Calculated properties

the gas-phase dissociative ionization e⁻ + GeF4 → GeF3 + F⁺ + 2 e⁻ | ωB97M-V//ωB97X-D3(BJ) (remark: not checked against measurements) | thermochemical threshold at 0 K: 22.63 eV
dipolar dissociation (DD) channel e⁻ + RuO3F → F⁻ + [RuO3]⁺ + e⁻ (gas phase) | r2SCAN-D4//ωB97X-D3(BJ) (remark: not checked against measurements; the double hybrid and the other functionals disagree) | thermochemical threshold at 0 K: 10.79 eV
gas-phase ion-pair formation e⁻ + AlH3(NMe3) → AlH2(NMe3)⁺ + H⁻ + e⁻ | B2GP-PLYP-D3(BJ)//ωB97X-D3(BJ) (remark: not checked against measurements) | thermochemical threshold at 0 K: 8.33 eV
gas-phase dissociative ionization e⁻ + InH2(SiMe3) → InH(SiMe3)⁺ + H + 2 e⁻ | ωB97M-V//ωB97X-D3(BJ) (remark: not checked against measurements) | thermochemical threshold at 0 K: 8.65 eV
the gas-phase dissociative electron attachment e⁻ + SiBrI3 → SiI3⁻ + Br | ωB97M-V//ωB97X-D3(BJ) (remark: not checked against measurements) | thermochemical threshold at 0 K: 0.22 eV
gas-phase dissociative ionization e⁻ + AlH2(iBu) → AlH(iBu) + H⁺ + 2 e⁻ | PBE0-D3(BJ)//ωB97X-D3(BJ) (remark: not checked against measurements) | thermochemical threshold at 0 K: 17.00 eV
gas-phase dissociative ionization e⁻ + AlMe(NCO) → AlMe⁺ + NCO + 2 e⁻ | CCSD(T)//ωB97X-D3(BJ) (remark: not checked against measurements) | thermochemical threshold at 0 K: 11.58 eV
gas-phase ion-pair formation e⁻ + SiEtCl2 → SiCl2⁻ + C2H5⁺ + e⁻ | PBE0-D3(BJ)//ωB97X-D3(BJ) (remark: not checked against measurements) | thermochemical threshold at 0 K: 8.86 eV
the gas-phase ion-pair formation e⁻ + Ti(NMe2)(OH)2 → Ti(NMe2)(OH)⁺ + OH⁻ + e⁻ | CCSD(T)//ωB97X-D3(BJ) (remark: not checked against measurements) | thermochemical threshold at 0 K: 9.83 eV
the gas-phase ion-pair formation e⁻ + VCl3(NHMe) → VCl2(NHMe)⁺ + Cl⁻ + e⁻ | r2SCAN-D4//ωB97X-D3(BJ) (remark: not checked against measurements; the double hybrid and the other functionals disagree) | thermochemical threshold at 0 K: 8.01 eV
H⁺ fragment ion production via e⁻ + Si2H5 → SiH3SiH + H⁺ + 2e⁻ in the gas phase | B2GP-PLYP-D3(BJ)//ωB97X-D3(BJ) (remark: not checked against measurements) | thermochemical threshold at 0 K: 16.62 eV
dipolar dissociation (DD) channel e⁻ + GeFBr3 → F⁻ + [GeBr3]⁺ + e⁻ (gas phase) | PBE0-D3(BJ)//ωB97X-D3(BJ) (remark: not checked against measurements) | thermochemical threshold at 0 K: 9.67 eV
V(CF3)Cl2⁻ formation by electron attachment to gas-phase V(CF3)Cl3 with loss of a neutral chlorine atom | PBE0-D3(BJ)//ωB97X-D3(BJ) (remark: not checked against measurements) | thermochemical threshold at 0 K: 0.23 eV
the gas-phase ion-pair formation e⁻ + ClF5 → ClF4⁺ + F⁻ + e⁻ | PBE0-D3(BJ)//ωB97X-D3(BJ) (remark: not checked against measurements) | thermochemical threshold at 0 K: 9.55 eV
gas-phase dissociative electron attachment e⁻ + SbH(NHMe)2 → Sb(NHMe)2 + H⁻ | r2SCAN-D4//ωB97X-D3(BJ) (remark: not checked against measurements) | thermochemical threshold at 0 K: 1.96 eV
gas-phase dissociative electron attachment e⁻ + SiF3(NEtMe) → SiF3⁻ + NEtMe | CCSD(T)//ωB97X-D3(BJ) (remark: not checked against measurements) | thermochemical threshold at 0 K: 2.20 eV
the gas-phase ion-pair formation e⁻ + SnCl2(OtBu) → SnCl(OtBu)⁺ + Cl⁻ + e⁻ | B2GP-PLYP-D3(BJ)//ωB97X-D3(BJ) (remark: not checked against measurements) | thermochemical threshold at 0 K: 7.29 eV
gas-phase ion-pair formation e⁻ + n-C5H12 → nPr⁺ (rearranged) + C2H5⁻ + e⁻, parent molecule: pentane | CCSD(T)//ωB97X-D3(BJ) (remark: not checked against measurements) | thermochemical threshold at 0 K: 11.23 eV
the gas-phase dissociative ionization e⁻ + NEtMe2 → (CH3)2NCHCH3⁺ + H + 2 e⁻, parent molecule: ethyldimethylamine | CCSD(T)//ωB97X-D3(BJ) | thermochemical threshold at 0 K: 8.98 eV
gas-phase dissociative ionization e⁻ + InMe2Et → InMeEt⁺ + CH3 + 2 e⁻ | ωB97M-V//ωB97X-D3(BJ) (remark: not checked against measurements) | thermochemical threshold at 0 K: 8.46 eV
ZrCl(NH2)2⁻ formation by electron attachment to gas-phase ZrCl2(NH2)2 with loss of a neutral chlorine atom | r2SCAN-D4//ωB97X-D3(BJ) (remark: not checked against measurements) | thermochemical threshold at 0 K: 4.79 eV
process e⁻ + VO(NH2)3 → VO(NH2)2 + NH2⁻ (dissociative attachment, gas phase) | ωB97M-V//ωB97X-D3(BJ) (remark: not checked against measurements; unsure, as CCSD(T) disagrees) | thermochemical threshold at 0 K: 2.24 eV
the gas-phase dissociative electron attachment e⁻ + MgHCl → MgCl + H⁻ | B2GP-PLYP-D3(BJ)//ωB97X-D3(BJ) (remark: not checked against measurements) | thermochemical threshold at 0 K: 2.31 eV
the gas-phase dissociative ionization e⁻ + CHCl=CHCl → CHClCCl + H⁺ + 2 e⁻, parent molecule: (Z)-1,2-dichloroethylene | r2SCAN-D4//ωB97X-D3(BJ) | thermochemical threshold at 0 K: 18.01 eV